PBEsol+DMFT gives RbGeVCl6 (space group P312) a calculated band gap Eg of 0.6 eV.
DFT-LDA gives CaBiBS4 (space group C2/m) (remark: doubtful: it includes the strain energy of another functional's geometry) an enthalpy of formation of -0.9 eV per atom.
DFT-LDA predicts that the (0 0 1) surface plane of Zn4Pd4Ba3 (space group I-43m, cubic) (7.9 Å film) has a density of electronic states g(E) within roughly 0.2 eV on either side of the Fermi level of 0.494 states/eV per atom.
r2SCAN meta-GGA predicts that an isolated sheet of Pt2SnTiSe8 (space group Cm, monoclinic) (2 layers) has an E_vac − E_CBM of 4.9 eV.
MS-PBEl gives Rh2NiS4 (space group I41/amd, tetragonal) a density of electronic states g(E) within roughly 0.4 eV on either side of the Fermi level of 0.568 states/eV per atom.
GGA-PBEsol predicts that the (1 0 0) surface plane of Cd5SSe4 (space group Immm, orthorhombic) (7.9 Å film) (remark: doubtful: the gap is so narrow that the bands may be crossed or inverted) has a calculated band gap Eg of 0.0 eV.
GGA-PBEsol predicts that the (11-20) surface of Hf3VAl2C2 (space group P3m1) (6.3 Å film) has a work function of 3.4 eV.
HSE06 hybrid DFT predicts that Cs2AgCl7 (space group I4/mmm) has a volume per atom of 33 Å3/atom.
PBEsol+D3(BJ) gives BiPO4 (space group Cmcm) (remark: doubtful: it includes the strain energy of another functional's geometry) an enthalpy of formation of -2.1 eV per atom. Experiment gives BiPO4 (monoclinic, P21/c) a formation enthalpy of -1173 kJ/mol.
GGA-PBEsol gives a neutral Ca vacancy (next to 6 Au, 4 Ca and 6 Si) in Ca4Au5Si3 (space group Cm) (36-atom cell, from the pure elements) an energy of formation of 2.9 eV.
DFT-LDA gives Ga2In2SeS3 (space group Fmm2, orthorhombic) (remark: doubtful: it includes the strain energy of another functional's geometry) an enthalpy of formation of -0.5 eV per atom.
HSE06 hybrid DFT gives a substitutional Co impurity at the Fe site in FeNb3Zr2 (space group R-3m, rhombohedral) (1 in 4) a density of electronic states g(E) within roughly 0.4 eV on either side of the Fermi level of 0.647 states/eV per atom.
rVV10 gives an isolated sheet of MoTe2 (molybdenum ditelluride) (space group P-6m2, hexagonal) (4 layers) a me* of 0.58 m₀.
r2SCAN meta-GGA predicts that the (1 1 0) surface plane of CrTa3 (space group P4/mmm, tetragonal) (4.5 Å film) has an E_surf of 2.7 J m⁻².
DFT-LDA predicts that Sc5GeTe5 (space group C2/m, monoclinic) has a density of electronic states g(E) within roughly 0.4 eV on either side of the Fermi level of 0.332 states/eV per atom.
HSE06 hybrid DFT predicts that a slab cut parallel to the (100) plane of MnWTa2 (about 9 Å thick ({110} on the underlying cubic axes)) has a density of electronic states g(E) within roughly 0.2 eV on either side of the Fermi level of 0.580 states/eV per atom.
MS1 predicts that a substitutional Bi impurity at the Ge site in Ag3Ca4Ge (space group R-3m, rhombohedral) (1 in 4) has a density of electronic states g(E) within roughly 0.4 eV on either side of the Fermi level of 0.440 states/eV per atom.
HSE03 gives Co2Fe3Ni3 (space group P4mm) a calculated band gap Eg of 0.0 eV.
PET-MAD-S 1.6 (machine-learned potential) predicts that Zn3Cu2PtHf3 (space group P-62m, hexagonal) (remark: doubtful: it relaxed to a cell whose proportions differ from the given one's by over 8%) has a C44 of 78.66 GPa, a Poisson's ratio (Voigt–Reuss–Hill average) of 0.351, a longitudinal wave speed cL in a polycrystal of 4.032 km/s, a transverse wave speed cT in a polycrystalline solid of 1.933 km/s and a Debye temperature (elastic) of 255.8 K.
DFT-LDA gives a neutral Si vacancy (5-fold site) in Ga4ZnBa2Si3 (space group P-4m2, tetragonal) (30-atom cell) a density of electronic states g(E) within roughly 0.4 eV on either side of the Fermi level of 0.371 states/eV per atom.
HSE06 hybrid DFT gives a (001) film of WPd4 (about 8 Å thick, with Ni for the outermost Pd) a calculated band gap Eg of 0.0 eV.
r2SCAN meta-GGA predicts that the (100) surface of Ca4BiTe2I (space group I4/mmm) (6.3 Å film) has a VBM depth below vacuum of 4.5 eV.
HSE06+D3 predicts that a sheet of Hf4TiSSe9 (space group Cm) (2 layers) has a cleavage energy of 0.3 J m⁻².
r2SCAN+SOC predicts that a neutral Si vacancy in MgRhSi2 (space group Cmcm) (32-atom cell, from the pure elements) (remark: doubtful: it includes the strain energy of another functional's geometry) has an energy of formation of 1.3 eV.
r2SCAN meta-GGA predicts that the (010) surface of Cd3S2Te (space group Fdd2) (12.8 Å film) has a VBM depth below vacuum of 6.0 eV.
DFT-LDA predicts that the (1 0 0) surface plane of Al4CoSc2Ge2 (space group I4/mmm, tetragonal) (8.0 Å film) has a calculated band gap Eg of 0.0 eV.
HSEsol gives Sn substituting for Si in Ge3Si (space group Pmmn) (25% Sn) a calculated largest gap near EF of 0.591 eV and a calculated occupied-unoccupied gap of 0.591 eV.
r2SCAN meta-GGA predicts that the (1 0 0) surface plane of AlNiScN (space group P4/nmm, tetragonal) (8.3 Å film) has an average nearest-neighbor distance ⟨dNN⟩ of 2.065 Å, a film thickness measured between the outermost atomic centers of 7.325 Å and a minimum interatomic distance of 1.861 Å.
GGA-PBEsol predicts that Co2Sn3 (space group P63/mmc) has a volume per atom of 18 Å3/atom.
r2SCAN meta-GGA predicts that the (0 1 0) surface plane of Zn3CdS3Se (space group Cm, monoclinic) (7.8 Å film) has an E_vac − E_CBM of 3.6 eV.
r2SCAN meta-GGA gives Au4Ti (space group C2/m, monoclinic) a density of electronic states g(E) within roughly 0.4 eV on either side of the Fermi level of 0.692 states/eV per atom.
r2SCAN meta-GGA gives a substitutional Sb impurity at the Te site in Sr2OTe (space group Cmcm, orthorhombic) (1 in 8) a cell length a of 4.219 Å, a cell length b of 14.98 Å, a c-axis length of 7.255 Å, a mean distance between the dopant and its 17 nearest neighbours of 3.851 Å and a change in cell volume per atom of 0.526 %.